Calculated properties

| Formula | Symmetry | Theory | Extinction ratio of the wire-grid polarizer at 248 nm [dB] | TM transmittance of the wire grid at 248 nm [%] |
|---|---|---|---|---|
| strontium calcium bismuth oxide (Sr2Ca2Bi2O) | #139 | Meep, on r2SCAN with the gap of HSE06 | 32.7 | 44 |